Calculated properties

According to HSE06 ΔSCF on r2SCAN+rVV10 geometries, an In atom (bonded to 2 O of the surface) of intact adsorbed InCp on amorphous InGaZnO4 with 6.9 OH per nm² (coverage 0.86 per nm²) (remark: its lab check passed, but had no case like this; one small patch, and a learned potential made the glass; the surface is metastable, as it has a lower form; partly dissociated, with a bond stretched by over 18%; its calibration, in a metal, may not carry over) has an In 3d5/2 core ionization energy (relative to the vacuum level of the surface with no adsorbate, calibrated using one experimental peak) of 449.60 eV.